Simulation summary

When Hf2S3Te (P3m1) is calculated with rVV10, the elastic constant C33 is 39.77 GPa, the elastic constant C44 is 6.45 GPa and the Poisson's ratio (Hill average) is 0.275. We ran MACE-MPA-0 (machine-learned potential) on B₃As₂Sb (Imm2) (under uniaxial strain of +1.5% in the [010] direction) and found that its volume is 15.3 Å³ per atom.